## Ti3Mo2Al [P4/mmm]
GGA-PBEsol results
bulk modulus B: 153 GPa